First-principles data

| compound | symmetry | case | functional | result |
|---|---|---|---|---|
| TiNbCAs | P-3m1 | - | r2SCAN | a-axis length 3.281 angstrom; c-axis lattice parameter 11.86 angstrom; crystal density 6.838 g cm⁻³; mean NN distance 2.310 angstrom; minimum atomic pair distance r_min 2.198 angstrom |
| Mg4Zn3 | R-3 | neutral Zn vacancy, 28-atom cell, Zn-rich | r²SCAN+rVV10 | E_f 0.4 eV |